Simulation summary

Calculations on K3DyAs2S8 (space group C2/c) (element: S, hole: whole) with r²SCAN, with a whole hole yield a first inflection of the S K edge with a whole hole of 2469.8 eV, a first peak of the S K edge with a whole hole of 2470.3 eV, a cross-section at the first peak of the S K edge with a whole hole of 0.134 Mb and a tallest peak of the S K edge with a whole hole of 2470.3 eV.